trigonal TiSiC2 (P3m1), (11-20) slab, slab thickness = 6.5 Å by r2SCAN → mean distance to the nearest neighbour 1.864 Å, distance between the film's outermost nuclei 5.070 Å, shortest distance between two atoms 1.786 Å